r²SCAN run on YbAg2 (Imma, orthorhombic) finished: unscreened plasma energy of the conduction electrons = 4.16 eV, minimum unscreened ħω_p over polarizations = 3.86 eV, lowest plasmon energy ħω_pl = 8.50 eV, plasmonic figure of merit −ε′/ε″ at 633 nm = 0.75, solar absorptivity of the opaque material = 28 %, visible light transmittance of a 10 nm film = 30 %
r²SCAN run on Pd2CuAg6 (C2/m, monoclinic) finished: unscreened plasma energy of the conduction electrons = 7.17 eV, minimum unscreened ħω_p over polarizations = 7.09 eV, plasmonic figure of merit −ε′/ε″ at 633 nm = 0.88, solar absorptivity of the opaque material = 27 %, visible light transmittance of a 10 nm film = 36 %, width of the photon-energy range with hyperbolic dispersion = 0.00 eV
r²SCAN run on Sc2TiNi2 (Immm) finished: unscreened plasma energy of the conduction electrons = 3.04 eV, minimum unscreened ħω_p over polarizations = 2.94 eV, lowest plasmon energy ħω_pl = 14.11 eV, plasmonic figure of merit −ε′/ε″ at 633 nm = 0.33, solar absorptivity of the opaque material = 40 %, visible light transmittance of a 10 nm film = 29 %
r²SCAN run on RhTa3S6 (P6322, hexagonal) finished: unscreened plasma energy of the conduction electrons = 1.49 eV, minimum unscreened ħω_p over polarizations = 1.43 eV, lowest plasmon energy ħω_pl = 22.26 eV, solar absorptivity of the opaque material = 61 %, visible light transmittance of a 10 nm film = 50 %, width of the photon-energy range with hyperbolic dispersion = 0.00 eV
r²SCAN run on Sr3Au2In7 (R-3m, rhombohedral) finished: unscreened plasma energy of the conduction electrons = 4.97 eV, minimum unscreened ħω_p over polarizations = 4.22 eV, lowest plasmon energy ħω_pl = 10.89 eV, plasmonic figure of merit −ε′/ε″ at 633 nm = 0.85, solar absorptivity of the opaque material = 30 %, visible light transmittance of a 10 nm film = 28 %
r²SCAN run on CaLaNi6Pd2B2 (P6/mmm) finished: unscreened plasma energy of the conduction electrons = 3.13 eV, minimum unscreened ħω_p over polarizations = 2.28 eV, lowest plasmon energy ħω_pl = 8.84 eV, solar absorptivity of the opaque material = 40 %, visible light transmittance of a 10 nm film = 22 %, width of the photon-energy range with hyperbolic dispersion = 0.00 eV
r²SCAN run on CaMgAu6 (Pmm2, orthorhombic) finished: unscreened plasma energy of the conduction electrons = 6.28 eV, minimum unscreened ħω_p over polarizations = 5.79 eV, plasmonic figure of merit −ε′/ε″ at 633 nm = 1.7, solar absorptivity of the opaque material = 24 %, visible light transmittance of a 10 nm film = 40 %, width of the photon-energy range with hyperbolic dispersion = 0.00 eV
r²SCAN run on LaPt2Sb2 (P4/nmm, tetragonal) finished: unscreened plasma energy of the conduction electrons = 3.92 eV, minimum unscreened ħω_p over polarizations = 2.80 eV, lowest plasmon energy ħω_pl = 14.40 eV, solar absorptivity of the opaque material = 45 %, visible light transmittance of a 10 nm film = 26 %, width of the photon-energy range with hyperbolic dispersion = 0.00 eV
r²SCAN run on La4CS3 (P2/c, monoclinic) finished: unscreened plasma energy of the conduction electrons = 3.38 eV, minimum unscreened ħω_p over polarizations = 2.74 eV, lowest plasmon energy ħω_pl = 1.50 eV, width of the transparency window above the plasmon = 0.00 eV, solar absorptivity of the opaque material = 61 %, visible light transmittance of a 10 nm film = 69 %
r²SCAN run on Ta6RhPd (Pm-3) finished: unscreened plasma energy of the conduction electrons = 2.93 eV, lowest plasmon energy ħω_pl = 20.97 eV, plasmonic figure of merit −ε′/ε″ at 633 nm = 0.05, solar absorptivity of the opaque material = 34 %, visible light transmittance of a 10 nm film = 11 %, mean imaginary part of the interband dielectric function from 800 to 2500 nm = 60
r²SCAN run on WRh2Pt (Amm2) finished: unscreened plasma energy of the conduction electrons = 3.08 eV, minimum unscreened ħω_p over polarizations = 2.52 eV, solar absorptivity of the opaque material = 37 %, visible light transmittance of a 10 nm film = 9 %, width of the photon-energy range with hyperbolic dispersion = 0.00 eV, mean imaginary part of the interband dielectric function from 800 to 2500 nm = 47
r²SCAN run on MgRh2Sb (Fm-3m) finished: unscreened plasma energy of the conduction electrons = 4.89 eV, lowest plasmon energy ħω_pl = 17.85 eV, solar absorptivity of the opaque material = 49 %, visible light transmittance of a 10 nm film = 33 %, mean imaginary part of the interband dielectric function from 800 to 2500 nm = 18
r²SCAN run on V3W3Si2 (R32) finished: unscreened plasma energy of the conduction electrons = 3.33 eV, lowest plasmon energy ħω_pl = 22.16 eV, solar absorptivity of the opaque material = 40 %, visible light transmittance of a 10 nm film = 13 %, width of the photon-energy range with hyperbolic dispersion = 0.00 eV, mean imaginary part of the interband dielectric function from 800 to 2500 nm = 46
r²SCAN run on Y2MgZn3Ga4 (P-4m2, tetragonal) finished: unscreened plasma energy of the conduction electrons = 4.35 eV, minimum unscreened ħω_p over polarizations = 3.19 eV, lowest plasmon energy ħω_pl = 13.73 eV, plasmonic figure of merit −ε′/ε″ at 633 nm = 0.13, solar absorptivity of the opaque material = 40 %, visible light transmittance of a 10 nm film = 19 %
r²SCAN run on YPtAs (P63/mmc, hexagonal) finished: unscreened plasma energy of the conduction electrons = 3.02 eV, minimum unscreened ħω_p over polarizations = 2.76 eV, lowest plasmon energy ħω_pl = 14.44 eV, solar absorptivity of the opaque material = 53 %, visible light transmittance of a 10 nm film = 31 %, width of the photon-energy range with hyperbolic dispersion = 0.00 eV
r²SCAN run on MgIrSi (Pnma) finished: unscreened plasma energy of the conduction electrons = 4.22 eV, minimum unscreened ħω_p over polarizations = 3.45 eV, lowest plasmon energy ħω_pl = 19.80 eV, solar absorptivity of the opaque material = 50 %, visible light transmittance of a 10 nm film = 27 %, width of the photon-energy range with hyperbolic dispersion = 0.00 eV
r²SCAN run on Mg3Ni20B6 (Fm-3m, cubic) finished: unscreened plasma energy of the conduction electrons = 2.11 eV, lowest plasmon energy ħω_pl = 12.76 eV, plasmonic figure of merit −ε′/ε″ at 633 nm = 0.48, solar absorptivity of the opaque material = 37 %, visible light transmittance of a 10 nm film = 29 %, mean imaginary part of the interband dielectric function from 800 to 2500 nm = 61
r²SCAN run on BaIr2GaB (I4mm, tetragonal) finished: unscreened plasma energy of the conduction electrons = 1.69 eV, minimum unscreened ħω_p over polarizations = 1.36 eV, lowest plasmon energy ħω_pl = 12.41 eV, solar absorptivity of the opaque material = 56 %, visible light transmittance of a 10 nm film = 36 %, width of the photon-energy range with hyperbolic dispersion = 0.00 eV
r2SCAN+rVV10 run on Ba2Se (P-3m1) finished: unscreened plasma energy of the conduction electrons = 1.13 eV, minimum unscreened ħω_p over polarizations = 0.92 eV, lowest plasmon energy ħω_pl = 8.40 eV, solar absorptivity of the opaque material = 78 %, visible light transmittance of a 10 nm film = 82 %, width of the photon-energy range with hyperbolic dispersion = 0.00 eV
r²SCAN run on AgZnAl14 (Amm2, orthorhombic) finished: unscreened plasma energy of the conduction electrons = 7.84 eV, minimum unscreened ħω_p over polarizations = 7.55 eV, lowest plasmon energy ħω_pl = 15.64 eV, plasmonic figure of merit −ε′/ε″ at 633 nm = 2.0, solar absorptivity of the opaque material = 11 %, visible light transmittance of a 10 nm film = 8 %
r²SCAN run on CaLaNi4Ge2 (P-6m2, hexagonal) finished: unscreened plasma energy of the conduction electrons = 5.12 eV, minimum unscreened ħω_p over polarizations = 2.02 eV, lowest plasmon energy ħω_pl = 13.22 eV, plasmonic figure of merit −ε′/ε″ at 633 nm = 0.15, solar absorptivity of the opaque material = 42 %, visible light transmittance of a 10 nm film = 38 %
r²SCAN run on Ca2Ag3Ge2 (C2/m, monoclinic) finished: unscreened plasma energy of the conduction electrons = 3.48 eV, minimum unscreened ħω_p over polarizations = 2.35 eV, lowest plasmon energy ħω_pl = 11.98 eV, plasmonic figure of merit −ε′/ε″ at 633 nm = 0.13, solar absorptivity of the opaque material = 44 %, visible light transmittance of a 10 nm film = 29 %
r²SCAN run on pyrite-type rhodium diselenide finished: unscreened plasma energy of the conduction electrons = 4.13 eV, lowest plasmon energy ħω_pl = 6.89 eV, solar absorptivity of the opaque material = 52 %, visible light transmittance of a 10 nm film = 29 %, mean imaginary part of the interband dielectric function from 800 to 2500 nm = 18
r²SCAN run on ScRh2B3 (Cmcm, orthorhombic) finished: unscreened plasma energy of the conduction electrons = 3.56 eV, minimum unscreened ħω_p over polarizations = 1.74 eV, lowest plasmon energy ħω_pl = 21.12 eV, solar absorptivity of the opaque material = 46 %, visible light transmittance of a 10 nm film = 22 %, width of the photon-energy range with hyperbolic dispersion = 0.00 eV